Calculated properties

amorphous Ga-Zn oxide (Ga:Zn = 1:5), Zn atom (bonded to 4 O; to 5 O without the defect; 3.01 Å from the defect) at an O vacancy (charge 0; the missing O was bonded to 4 Zn; nearest metals Zn at 1.5 Å, Zn at 1.7 Å, Zn at 2.4 Å, Zn at 2.9 Å and Zn at 3.0 Å) by r²SCAN (remark: not checked against measurements; a learned potential made the glass; includes a lasting rearrangement of the glass; with the core hole its sign may differ) => initial-state chemical shift of the Zn 1s binding energy from its mean in the defect-free film 0.15 eV, Zn 1s binding energy shift without final-state effects, relative to the same atom in the absence of the defect 0.19 eV
amorphous In-Ga-Zn oxide (In:Ga:Zn = 1:3:6), Zn atom (bonded to 5 O; to 4 O without the defect; 2.45 Å from the defect) at interstitial H (charge -1; as a hydroxyl; nearest metals Zn at 2.4 Å, Zn at 2.4 Å, Ga at 2.6 Å, In at 2.7 Å and Ga at 3.0 Å) by r²SCAN (remark: not checked against measurements; a learned potential made the glass; metals trap two of the electrons, and in HSE06 such forms are almost never as stable as charge +1; includes a lasting rearrangement of the glass; without the cell's charged background, about 0.2 eV higher per unit of positive charge; with the core hole its sign may differ) => initial-state chemical shift of the Zn 1s binding energy from its mean in the defect-free film -0.23 eV, Zn 1s binding energy shift without final-state effects, relative to the same atom in the absence of the defect -0.49 eV
amorphous In-Ga-Zn oxide (In:Ga:Zn = 3:2:1), Zn atom (bonded to 4 O; 3.53 Å from the defect) at an O vacancy (charge 0; the missing O was bonded to 3 In; nearest metals In at 1.7 Å, In at 2.0 Å, In at 2.3 Å, Ga at 3.0 Å and Ga at 3.5 Å) by r²SCAN (remark: not checked against measurements; a learned potential made the glass; with the core hole its sign may differ) => initial-state chemical shift of the Zn 1s binding energy from its mean in the defect-free film 0.07 eV, Zn 1s binding energy shift without final-state effects, relative to the same atom in the absence of the defect 0.05 eV
amorphous Ga-Zn mixed oxide with a molar Ga-to-Zn ratio of 1:2, Zn atom (neighbours O at 1.81, 1.84 and 2.04 Å; nearest metal Zn at 2.79 Å; 2.12 Å from the defect) at an O vacancy (charge +2; the missing O was bonded to 1 Ga and 3 Zn; nearest metals Zn at 2.1 Å, Zn at 2.3 Å, Zn at 2.5 Å, Ga at 3.1 Å and Zn at 3.3 Å) by r²SCAN (remark: not checked against measurements; a learned potential made the glass; includes a lasting rearrangement of the glass; without the cell's charged background, about 0.2 eV higher per unit of positive charge; with the core hole its sign may differ) => initial-state chemical shift of the Zn 1s binding energy from its mean in the defect-free film 1.01 eV, Zn 1s binding energy shift without final-state effects, relative to the same atom in the absence of the defect 1.53 eV
amorphous In-Ga-Zn oxide (In:Ga:Zn = 2:1:3), Zn atom (with a share of the trapped electrons; neighbours O at 1.97, 2.00 and 2.01 Å; nearest metal In at 2.65 Å; 2.88 Å from the defect) at an O vacancy holding one H (charge -1; as H on metal; the missing O was bonded to 1 Ga and 3 Zn; nearest metals Ga at 1.8 Å, Zn at 1.9 Å, Zn at 2.5 Å, Zn at 2.9 Å and Zn at 3.3 Å) by r²SCAN (remark: not checked against measurements; a learned potential made the glass; it may ionize in a larger cell; metals trap two of the electrons, and in HSE06 such forms are almost never as stable as charge +1; without the cell's charged background, about 0.2 eV higher per unit of positive charge; with the core hole its sign may differ) => initial-state chemical shift of the Zn 1s binding energy from its mean in the defect-free film 0.53 eV, Zn 1s binding energy shift without final-state effects, relative to the same atom in the absence of the defect 0.61 eV
amorphous In-Zn oxide (In:Zn = 1:5), Zn atom (bonded to 4 O and 1 H; to 4 O without the defect; 1.76 Å from the defect) at interstitial H (charge -1; as H on metal; nearest metals Zn at 1.7 Å, Zn at 1.8 Å, Zn at 2.2 Å, Zn at 2.7 Å and Zn at 2.7 Å) by r²SCAN (remark: not checked against measurements; a learned potential made the glass; usually not the lowest form at this charge; without the cell's charged background, about 0.2 eV higher per unit of positive charge; with the core hole its sign may differ) => initial-state chemical shift of the Zn 1s binding energy from its mean in the defect-free film -0.28 eV, Zn 1s binding energy shift without final-state effects, relative to the same atom in the absence of the defect -0.22 eV
amorphous In-Zn mixed oxide with a molar In-to-Zn ratio of 1:3, Zn atom (neighbours O at 1.93, 1.96 and 1.96 Å; H at 1.84 Å; nearest metal In at 3.09 Å; 1.84 Å from the defect) at an O vacancy holding one H (charge +1; as H on metal; the missing O was bonded to 1 In and 3 Zn; nearest metals In at 1.8 Å, Zn at 2.1 Å, Zn at 2.2 Å, Zn at 2.2 Å and In at 3.3 Å) by r²SCAN (remark: not checked against measurements; a learned potential made the glass; without the cell's charged background, about 0.2 eV higher per unit of positive charge; with the core hole its sign may differ) => initial-state chemical shift of the Zn 1s binding energy from its mean in the defect-free film 0.53 eV, Zn 1s binding energy shift without final-state effects, relative to the same atom in the absence of the defect 0.68 eV
amorphous Ga-Zn mixed oxide with a molar Ga-to-Zn ratio of 1:1, Zn atom (bonded to 5 O; to 4 O without the defect; 3.26 Å from the defect) at an O vacancy holding two H (charge +2; as one H on metal and a hydroxyl; the missing O was bonded to 2 Ga and 1 Zn; nearest metals Ga at 1.5 Å, Zn at 2.4 Å, Ga at 2.5 Å, Zn at 3.1 Å and Zn at 3.3 Å) by r²SCAN (remark: not checked against measurements; a learned potential made the glass; without the cell's charged background, about 0.2 eV higher per unit of positive charge; with the core hole its sign may differ) => initial-state chemical shift of the Zn 1s binding energy from its mean in the defect-free film 0.16 eV, Zn 1s binding energy shift without final-state effects, relative to the same atom in the absence of the defect 0.26 eV
amorphous In-Zn mixed oxide with a molar In-to-Zn ratio of 1:2, Zn atom (bonded to 4 O; 2.36 Å from the defect) at interstitial H (charge -1; as H on metal; nearest metals Zn at 1.6 Å, In at 2.2 Å, Zn at 2.4 Å, Zn at 3.1 Å and In at 3.3 Å) by r²SCAN (remark: not checked against measurements; a learned potential made the glass; usually not the lowest form at this charge; without the cell's charged background, about 0.2 eV higher per unit of positive charge; with the core hole its sign may differ) => initial-state chemical shift of the Zn 1s binding energy from its mean in the defect-free film -0.28 eV, Zn 1s binding energy shift without final-state effects, relative to the same atom in the absence of the defect -0.01 eV
amorphous In-Zn mixed oxide with a molar In-to-Zn ratio of 5:1, Zn atom (bonded to 4 O; 3.71 Å from the defect) at an O vacancy with one H 3.4 Å away (charge -1; as H on metal; the missing O was bonded to 3 In and 1 Zn; the metals nearest to the vacant site are In at 1.7 Å, In at 2.0 Å, In at 2.4 Å, In at 2.5 Å and Zn at 3.7 Å) by r²SCAN (remark: not checked against measurements; a learned potential made the glass; the structure isn't a minimum in HSE06; it may ionize in a larger cell; metals trap two of the electrons, and in HSE06 such forms are almost never as stable as charge +1; without the cell's charged background, about 0.2 eV higher per unit of positive charge; with the core hole its sign may differ) => initial-state chemical shift of the Zn 1s binding energy from its mean in the defect-free film -0.24 eV, Zn 1s binding energy shift without final-state effects, relative to the same atom in the absence of the defect 0.19 eV
a-InGaZnO (In:Ga:Zn = 5:1:6), Zn atom (bonded to 4 O; 3.89 Å from the defect) at an O vacancy (charge +2; the missing O was bonded to 4 Zn; nearest metals Zn at 2.5 Å, Zn at 2.6 Å, Zn at 2.6 Å, Zn at 2.9 Å and Zn at 3.0 Å) by r²SCAN (remark: not checked against measurements; a learned potential made the glass; without the cell's charged background, about 0.2 eV higher per unit of positive charge; with the core hole its sign may differ) => initial-state chemical shift of the Zn 1s binding energy from its mean in the defect-free film 0.44 eV, Zn 1s binding energy shift without final-state effects, relative to the same atom in the absence of the defect 0.30 eV
a-InGaZnO (In:Ga:Zn = 1:3:2), Zn atom (bonded to 4 O; 3.79 Å from the defect) at interstitial H (charge -1; as H on metal; nearest metals Zn at 1.6 Å, Ga at 1.9 Å, Ga at 2.7 Å, Zn at 2.7 Å and Zn at 3.6 Å) by r²SCAN (remark: not checked against measurements; a learned potential made the glass; usually not the lowest form at this charge; without the cell's charged background, about 0.2 eV higher per unit of positive charge; with the core hole its sign may differ) => initial-state chemical shift of the Zn 1s binding energy from its mean in the defect-free film -0.17 eV, Zn 1s binding energy shift without final-state effects, relative to the same atom in the absence of the defect -0.04 eV
a-InGaZnO (In:Ga:Zn = 1:1:2), Zn atom (bonded to 4 O; 4.00 Å from the defect) at an O vacancy holding two H (charge 0; as two H on metals; the missing O was bonded to 1 Ga and 2 Zn; nearest metals Ga at 1.9 Å, Zn at 1.9 Å, Zn at 2.1 Å, Zn at 3.1 Å and Ga at 3.3 Å) by r²SCAN (remark: not checked against measurements; a learned potential made the glass; with the core hole its sign may differ) => initial-state chemical shift of the Zn 1s binding energy from its mean in the defect-free film 0.20 eV, Zn 1s binding energy shift without final-state effects, relative to the same atom in the absence of the defect -0.01 eV
amorphous In-Ga-Zn oxide (In:Ga:Zn = 1:2:1), Zn atom (bonded to 4 O; 3.89 Å from the defect) at an O vacancy (charge 0; the missing O was bonded to 1 In, 1 Ga and 1 Zn; nearest metals Ga at 1.6 Å, Zn at 1.8 Å, In at 2.5 Å, Zn at 3.2 Å and Ga at 3.3 Å) by r²SCAN (remark: not checked against measurements; a learned potential made the glass; with the core hole its sign may differ) => initial-state chemical shift of the Zn 1s binding energy from its mean in the defect-free film 0.01 eV, Zn 1s binding energy shift without final-state effects, relative to the same atom in the absence of the defect -0.05 eV
amorphous Ga-Zn mixed oxide with a molar Ga-to-Zn ratio of 2:1, Zn atom (bonded to 4 O and 1 H; to 3 O without the defect; 2.07 Å from the defect) at an O vacancy holding one H (charge +1; as H on metal; the missing O was bonded to 2 Ga and 1 Zn; nearest metals Ga at 2.1 Å, Zn at 2.4 Å, Ga at 2.5 Å, Ga at 2.6 Å and Zn at 3.2 Å) by r²SCAN (remark: not checked against measurements; a learned potential made the glass; without the cell's charged background, about 0.2 eV higher per unit of positive charge; with the core hole its sign may differ) => initial-state chemical shift of the Zn 1s binding energy from its mean in the defect-free film 0.67 eV, Zn 1s binding energy shift without final-state effects, relative to the same atom in the absence of the defect 0.00 eV
amorphous In-Zn mixed oxide with a molar In-to-Zn ratio of 2:1, Zn atom (bonded to 4 O; to 5 O without the defect; 3.58 Å from the defect) at interstitial H (charge -1; as H on metal; nearest metals In at 2.0 Å, In at 2.1 Å, In at 2.8 Å, In at 3.0 Å and Zn at 3.0 Å) by r²SCAN (remark: not checked against measurements; a learned potential made the glass; usually not the lowest form at this charge; includes a lasting rearrangement of the glass; without the cell's charged background, about 0.2 eV higher per unit of positive charge; with the core hole its sign may differ) => initial-state chemical shift of the Zn 1s binding energy from its mean in the defect-free film 0.27 eV, Zn 1s binding energy shift without final-state effects, relative to the same atom in the absence of the defect 0.29 eV